Calculated properties

gas-phase metathesis CpNi(C₃H₅) + BCl₃ → CpNiCl + BCl₂CH₂CHCH₂; transition-state theory with Eckart tunneling on ωB97M-V//ωB97X-D3(BJ) (remark: not checked against measurements; spin-contaminated; needs a change of spin, so may be far slower); log10 of the high-pressure-limit rate constant (cm³ molecule⁻¹ s⁻¹) for the singlet pathway at 100 °C: -20.0; log10 of the high-pressure-limit rate constant (cm³ molecule⁻¹ s⁻¹) for the singlet pathway at 200 °C: -18.9; log10 of the high-pressure-limit rate constant (cm³ molecule⁻¹ s⁻¹) for the singlet pathway at 300 °C: -18.3; log10 of the high-pressure-limit rate constant (cm³ molecule⁻¹ s⁻¹) for the singlet pathway at 400 °C: -17.7
gas-phase ligand-exchange reaction WBr₅ + GeH₄ → WHBr₄ + GeH₃Br; transition-state theory with Eckart tunneling on r²SCAN-D4//ωB97X-D3(BJ) (remark: not checked against measurements; strong spin-orbit coupling is left out); log10 of the bimolecular rate constant in cm³/(molecule·s) at 100 °C (high-pressure limit): -24.0; log10 of the bimolecular rate constant in cm³/(molecule·s) at 200 °C (high-pressure limit): -21.9; log10 of the bimolecular rate constant in cm³/(molecule·s) at 300 °C (high-pressure limit): -20.5; log10 of the bimolecular rate constant in cm³/(molecule·s) at 400 °C (high-pressure limit): -19.5
oxidative addition reaction PtCl₂(CO)₂ + SiHCl₃ → PtH(SiCl₃)Cl₂(CO)₂ in the gas phase; transition-state theory with Eckart tunneling on PW6B95-D3(BJ)//ωB97X-D3(BJ) (remark: the same calculation in ωB97M-V missed its lab check on rates; may be far slower at low pressure); log10 of the bimolecular rate constant in cm³/(molecule·s) at 100 °C (high-pressure limit): -30.5; log10 of the bimolecular rate constant in cm³/(molecule·s) at 200 °C (high-pressure limit): -27.2; log10 of the bimolecular rate constant in cm³/(molecule·s) at 300 °C (high-pressure limit): -25.0; log10 of the bimolecular rate constant in cm³/(molecule·s) at 400 °C (high-pressure limit): -23.5
gas-phase formation of AlH₃ and CH₄ from AlH₂(CH₃) and H₂ by protonolysis; transition-state theory with Eckart tunneling on PBE0-D3(BJ)//ωB97X-D3(BJ) (remark: the same calculation in ωB97M-V missed its lab check on rates); log10 of the bimolecular rate constant in cm³/(molecule·s) at 100 °C (high-pressure limit): -24.9; log10 of the bimolecular rate constant in cm³/(molecule·s) at 200 °C (high-pressure limit): -22.4; log10 of the bimolecular rate constant in cm³/(molecule·s) at 300 °C (high-pressure limit): -20.6; log10 of the bimolecular rate constant in cm³/(molecule·s) at 400 °C (high-pressure limit): -19.4
the gas-phase ligand exchange GeH(CH3)3 + Al(CH3)3 → Ge(CH3)4 + AlH(CH3)2; transition-state theory with Eckart tunneling on PBE0-D3(BJ)//ωB97X-D3(BJ) (remark: not checked against measurements); log10 of the bimolecular rate constant in cm³/(molecule·s) at 100 °C (high-pressure limit): -28.0; log10 of the bimolecular rate constant in cm³/(molecule·s) at 200 °C (high-pressure limit): -25.2; log10 of the bimolecular rate constant in cm³/(molecule·s) at 300 °C (high-pressure limit): -23.4; log10 of the bimolecular rate constant in cm³/(molecule·s) at 400 °C (high-pressure limit): -22.1
gas-phase ligand-exchange reaction Si(CH₃)₃(OCH₃) + Al(CH₃)₃ → Si(CH₃)₄ + Al(CH₃O)(CH₃)₂; transition-state theory with Eckart tunneling on PW6B95-D3(BJ)//ωB97X-D3(BJ) (remark: not checked against measurements); log10 of the bimolecular rate constant in cm³/(molecule·s) at 100 °C (high-pressure limit): -23.2; log10 of the bimolecular rate constant in cm³/(molecule·s) at 200 °C (high-pressure limit): -21.7; log10 of the bimolecular rate constant in cm³/(molecule·s) at 300 °C (high-pressure limit): -20.7; log10 of the bimolecular rate constant in cm³/(molecule·s) at 400 °C (high-pressure limit): -20.0
oxidative addition reaction Rh(CH₂CHCH₂)(CO) + N₂H₄ → Rh(CH₂CHCH₂)(NH₂)₂(CO) in the gas phase; transition-state theory with Eckart tunneling on CCSD(T)//ωB97X-D3(BJ) (remark: the same calculation in ωB97M-V missed its lab check on rates; spin-contaminated; may be far slower at low pressure; its basis overbinds saddles with such heavy atoms, so the barrier is probably too low); log10 of the bimolecular rate constant in cm³/(molecule·s) at 100 °C (high-pressure limit): -20.3; log10 of the bimolecular rate constant in cm³/(molecule·s) at 200 °C (high-pressure limit): -19.1; log10 of the bimolecular rate constant in cm³/(molecule·s) at 300 °C (high-pressure limit): -18.3; log10 of the bimolecular rate constant in cm³/(molecule·s) at 400 °C (high-pressure limit): -17.6
gas-phase oxidative addition Ru(PhEt) + HF → RuH(PhEt)F, PhEt: ethylbenzene; transition-state theory with Eckart tunneling on ωB97M-V//ωB97X-D3(BJ) (ωB97X-V for some structures) (remark: this method missed its lab check on rates; needs a change of spin, so may be far slower; may be far slower at low pressure; a path in another spin may be far faster); log10 of the high-pressure-limit rate constant (cm³ molecule⁻¹ s⁻¹) for the triplet pathway at 100 °C: -16.9; log10 of the high-pressure-limit rate constant (cm³ molecule⁻¹ s⁻¹) for the triplet pathway at 200 °C: -16.0; log10 of the high-pressure-limit rate constant (cm³ molecule⁻¹ s⁻¹) for the triplet pathway at 300 °C: -15.3; log10 of the high-pressure-limit rate constant (cm³ molecule⁻¹ s⁻¹) for the triplet pathway at 400 °C: -14.8
gas-phase protolysis Mo((CH3)3CN)2Cl2 + HI → Mo((CH3)3CN)2ClI + HCl; transition-state theory with Eckart tunneling on r²SCAN-D4//ωB97X-D3(BJ) (remark: the same calculation in ωB97M-V missed its lab check on rates); log10 of the bimolecular rate constant in cm³/(molecule·s) at 100 °C (high-pressure limit): -17.0; log10 of the bimolecular rate constant in cm³/(molecule·s) at 200 °C (high-pressure limit): -16.2; log10 of the bimolecular rate constant in cm³/(molecule·s) at 300 °C (high-pressure limit): -15.7; log10 of the bimolecular rate constant in cm³/(molecule·s) at 400 °C (high-pressure limit): -15.3
WBr₅ + (CH₃)₃CNH₂ → W((CH₃)₃CNH)Br₄ + HBr (protonolysis, gas phase); transition-state theory with Eckart tunneling on r²SCAN-D4//ωB97X-D3(BJ) (remark: the same calculation in ωB97M-V missed its lab check on rates; strong spin-orbit coupling is left out); log10 of the bimolecular rate constant in cm³/(molecule·s) at 100 °C (high-pressure limit): -18.6; log10 of the bimolecular rate constant in cm³/(molecule·s) at 200 °C (high-pressure limit): -18.0; log10 of the bimolecular rate constant in cm³/(molecule·s) at 300 °C (high-pressure limit): -17.6; log10 of the bimolecular rate constant in cm³/(molecule·s) at 400 °C (high-pressure limit): -17.3
gas-phase protolysis MoH2Cp2 + CH3CH2OH → MoH(CH3CH2O)Cp2 + H2; transition-state theory with Eckart tunneling on r²SCAN-D4//ωB97X-D3(BJ) (remark: the same calculation in ωB97M-V missed its lab check on rates); log10 of the bimolecular rate constant in cm³/(molecule·s) at 100 °C (high-pressure limit): -41.8; log10 of the bimolecular rate constant in cm³/(molecule·s) at 200 °C (high-pressure limit): -36.1; log10 of the bimolecular rate constant in cm³/(molecule·s) at 300 °C (high-pressure limit): -32.4; log10 of the bimolecular rate constant in cm³/(molecule·s) at 400 °C (high-pressure limit): -29.7
the gas-phase protolysis PtF5I + HI → PtF4I2 + HF; transition-state theory with Eckart tunneling on ωB97M-V//ωB97X-D3(BJ) (remark: this method missed its lab check on rates; in ωB97M-V at 300 °C it's limited by collisions, so only an upper bound; a lower saddle may exist; one step's saddle wasn't found in DFT; overstated, as the saddle lies below the reactants; strong spin-orbit coupling is left out); log10 of the bimolecular rate constant in cm³/(molecule·s) at 100 °C (high-pressure limit): -9.7; log10 of the bimolecular rate constant in cm³/(molecule·s) at 200 °C (high-pressure limit): -9.6; log10 of the bimolecular rate constant in cm³/(molecule·s) at 300 °C (high-pressure limit): -9.6; log10 of the bimolecular rate constant in cm³/(molecule·s) at 400 °C (high-pressure limit): -9.5